We ran r2SCAN on CaAuZn [Imm2] and found that its R(450 nm) is 67 %, its R(550 nm) is 62 %, its R(633 nm) is 60 % and its R(650 nm) is 60 %.
We ran r2SCAN on PrPd2Ga [Pnma, no. 62] and found that its R(450 nm) is 52 %, its R(550 nm) is 53 %, its R(633 nm) is 53 % and its R(650 nm) is 53 %.
When Mg2TiIr5B2 [P4/mbm, no. 127] is calculated with r2SCAN, the R(450 nm) is 49 %, the R(550 nm) is 47 %, the R(633 nm) is 49 % and the R(650 nm) is 50 %.
When bismuth phosphide [C2/m, no. 12] is calculated with r2SCAN+rVV10, the R(450 nm) is 51 %, the R(550 nm) is 55 %, the R(633 nm) is 58 % and the R(650 nm) is 59 %.
When Cu4Zn2Ge [Cmmm, no. 65] is calculated with r2SCAN, the R(450 nm) is 63 %, the R(550 nm) is 70 %, the R(633 nm) is 76 % and the R(650 nm) is 77 %.
We ran r2SCAN+rVV10 on PdRh3Te8 [C2/m, no. 12] and found that its R(450 nm) is 58 %, its R(550 nm) is 58 %, its R(633 nm) is 59 % and its R(650 nm) is 59 %.
We ran r2SCAN on Pd8In2Bi [P4/mmm] and found that its R(450 nm) is 59 %, its R(550 nm) is 66 %, its R(633 nm) is 67 % and its R(650 nm) is 67 %.
When HfZr2RhAu2Al3 [Amm2, no. 38] is calculated with r2SCAN, the R(450 nm) is 51 %, the R(550 nm) is 47 %, the R(633 nm) is 52 % and the R(650 nm) is 52 %.
When FeCo3Ga2 [P4/mmm] is calculated with r2SCAN, the R(450 nm) is 57 %, the R(550 nm) is 56 %, the R(633 nm) is 54 % and the R(650 nm) is 52 %.
We ran r2SCAN on Y2PtGa [P4/mmm, no. 123] and found that its R(450 nm) is 46 %, its R(550 nm) is 52 %, its R(633 nm) is 61 % and its R(650 nm) is 63 %.
When ScPd4Ag3 [I4/mmm, no. 139] is calculated with r2SCAN, the R(450 nm) is 57 %, the R(550 nm) is 58 %, the R(633 nm) is 59 % and the R(650 nm) is 60 %.
When ScRhGa4 [Cmcm] is calculated with r2SCAN, the R(450 nm) is 56 %, the R(550 nm) is 60 %, the R(633 nm) is 61 % and the R(650 nm) is 61 %.